Computed values

compound; symmetry; case; functional; result
ScSnNbO6; P42nm; -; r2SCAN meta-GGA; "11 component of the elastic stiffness tensor in Voigt notation 259 GPa; 12 component of the elastic stiffness tensor in Voigt notation 176 GPa; 13 component of the elastic stiffness tensor in Voigt notation 145 GPa; 33 component of the elastic stiffness tensor in Voigt notation 431 GPa; 44 component of the elastic stiffness tensor in Voigt notation 94.7 GPa; 66 component of the elastic stiffness tensor in Voigt notation 203 GPa"
CdVO3; Pnma; at 600 K; r2SCAN+U; "size of cubic forces relative to harmonic forces in per cent for classical thermal motion 23; four-phonon percentage of the total scattering rate of heat-carrying phonons 19; 100 × κ_C/(κ_P + κ_C) 21"